Computed values

Calculations on the reaction HfCl4 → HfCl3* + Cl* at a full inhibitor layer of ethanol (bound by EtOH + OH* → C2H5O* + H2O; 5.6 per nm²), less one molecule per cell, on Cu2O(100) with a bridging OH density of 5.6 nm⁻², as a model of the native oxide on Cu (1.43 nm² supercell) with rev-vdW-DF2//r²SCAN+rVV10 (remark: not checked against measurements; a higher saddle may lie on the way) yield a saddle-point energy relative to the isolated reactants of -0.48 eV, a ΔE‡ (from the adsorbed state) of 0.17 eV and an E_TS(inhibited) − E_TS(uninhibited), each at its best site of 0.33 eV. With RPBE//r²SCAN+rVV10, we obtain for the etch reaction 1/2 Al2O3(s) + 3 HCl(g) + 2 pyridine(g) → AlCl3(py)2(g) + 1.5 H2O(g) (py = pyridine) of bulk Al2O3 crystal (space group R-3c) (remark: only r2SCAN+rVV10 has a lab check's verdict) an energy of the overall reaction per atom removed of -1.06 eV. Calculations on SiH surface species on an MoSi2(112) slab (tetragonal, Si-terminated) with RPBE//rev-vdW-DF2 (remark: the same calculation in rev-vdW-DF2 missed its lab check; the surface itself rearranges) yield an E_f (vs. SiH4(g), H2(g)) of -0.02 eV. With r²SCAN molecular dynamics, we obtain for the recoil ejection of GeCl from the surface of Ge(100)-(2×1) surface with all dimers doubly occupied by Cl (one per dimer atom) (recoil: 6.496 eV to whole GeCl, direction: outward normal, Ge-Ge bonds to surface: 3, depth of group's Ge below highest atom: 2.03 Å, cell: 1.28 nm², temperature: 0 K, one trajectory) a Δz(GeCl, t = 168.67 fs) of 3.50 Å and a Δz(GeCl, t = 213.33 fs) of 4.03 Å. With DD-PBE0 on HSE06 geometries, we obtain for a pair made of a substitutional Sn impurity and a substitutional Zn impurity in silicon (charge -1, spin 1/2, about C3v symmetry, nucleus: Si with 1 Zn at 2.33 Å and 3 Si at 2.33 to 2.35 Å, 3.83 Å from the atom with the most spin, mean of 3 alike) (remark: the isotropic part lacks core polarization) a Si-29 contact hyperfine constant of -6.06 MHz and an anisotropic HF interaction constant b for ²⁹Si (defined by A∥ = a + 2b) of -3.35 MHz. With scalar-relativistic r²SCAN, we obtain for the isolated neutral He–Fe diatomic system (interaction energy as a fraction of the bare internuclear repulsion, lowest state identified) (remark: not checked against measurements) a ratio of the interatomic potential to the unscreened nuclear Coulomb repulsion at 0.6 Å of 0.0556, a ratio of the interatomic potential to the unscreened nuclear Coulomb repulsion at 0.7 Å of 0.0389, a ratio of the interatomic potential to the unscreened nuclear Coulomb repulsion at 0.8 Å of 0.0272, a ratio of the interatomic potential to the unscreened nuclear Coulomb repulsion at 0.9 Å of 0.0188, a ratio of the interatomic potential to the unscreened nuclear Coulomb repulsion at 1 Å of 0.0129 and a ratio of the interatomic potential to the unscreened nuclear Coulomb repulsion at 1.1 Å of 0.00905. Calculations on the gas-phase dissociative electron attachment e⁻ + MoCl5(NHtBu) → MoCl5⁻ + NHtBu with PBE0-D3(BJ)//ωB97X-D3(BJ) (remark: not checked against measurements; the neutral has a lower form) yield a 0 K thermochemical threshold energy of -2.74 eV. Calculations on the band of the rock of CH3 bonded to Si (the 2nd highest in wavenumber of 3 such; one mode per cell) at the reacting site after the step O-H* + SiMe3(NMe2) → O-SiMe2(NMe2)* + CH4 on amorphous SiO2 with 4.1 OH per nm² (1.5 nm² cell) with PBEsol (remark: such values missed their lab check in r2SCAN+rVV10; one small patch, and a learned potential made the glass; the product may have lower forms) yield a harmonic wavenumber of 715 cm-1. Calculations on the surface reaction between RhF5* and AlH3F* giving RhHF5* and AlH2F* on rhodium (111) with harmonic transition-state theory on RPBE//rev-vdW-DF2 (remark: a bond is so stretched that an adsorbate may be little more than its pieces; a much lower path may exist; only an estimate, as no saddle converged; further bonds break past the saddle) yield a log10 of the reverse rate coefficient in s⁻¹ per surface site at 300 °C, for unit coverages of the reacting species of 1.8. Calculations on interstitial Ru in amorphous SiBCN containing 8% H (total cell charge -1, mean over cells of the lowest-energy site) with r2SCAN (remark: the glass is a bond-switching model; the guest binds to a flaw of the glass in some cells) yield a Q_B(Ru) of -0.03 e and a total spin moment M_tot of 1 μB. Calculations on the elementary step CoCl2* + H* → CoCl* + HCl* on Co/Si-terminated CoSi(100) with r²SCAN+rVV10//rev-vdW-DF2 (remark: this method puts whole depositions too far uphill; the energy of spin polarization is rev-vdW-DF2's; the slab's lower magnetic state isn't used) yield a reaction energy with each species adsorbed separately of 1.58 eV. With RPBE on r²SCAN geometries, we obtain for In substituting for Ir at the (111) coherent twin boundary in iridium (space group Fm-3m) (remark: not checked against measurements) a segregation energy at the site closest to the fault plane (negative = bound) of -0.127 eV. Calculations on the reaction Mn(acac)* + Cl* → Mn vacancy + MnCl(acac)(g) at a top Mn atom (originally bonded to 5 Cl) on MnCl2(10-14) slab (1.58 nm² surface cell) with rev-vdW-DF2//r²SCAN+rVV10 (remark: not checked against measurements) yield an energy required for desorption of the etch product of 1.97 eV. Calculations on the surface reaction OCH(O)NCHO_ads → NCHO_ads + HCOO_ads over Cu(111) with r²SCAN+rVV10//rev-vdW-DF2 (remark: the same calculation in rev-vdW-DF2 missed its lab check) yield an activation energy (E_a) relative to the adsorbed reactant state of 0.53 eV. Calculations on an O atom (of a hydroxyl; neighbours Zn at 1.96 Å (which has 4 O), In at 2.20 Å (6 O), In at 2.63 Å (6 O); H at 0.997 Å; 1.0 Å from the defect) at interstitial H (charge +1; as a hydroxyl; nearest metals Zn at 2.4 Å, In at 2.5 Å, In at 2.8 Å, In at 3.0 Å and In at 3.1 Å) in a-In–Ga–Zn–O with cation ratio In:Ga:Zn = 5:1:3 with LAK ΔSCF on r²SCAN geometries (remark: a learned potential made the glass; without the cell's charged background, about 0.2 eV higher per unit of positive charge) yield an oxygen 1s core-level binding energy minus its mean value in the film without defects of 1.06 eV. With scalar-relativistic ωB97M-V, we obtain for the isolated neutral Zr–Pd diatomic system (lowest electronic state found, head-on collision, vs. center-of-mass energy) (remark: not checked against measurements) a distance of closest approach r_0 at E = 1000 eV of 0.680 Å and a distance of closest approach r_0 at E = 3000 eV of 0.4811 Å.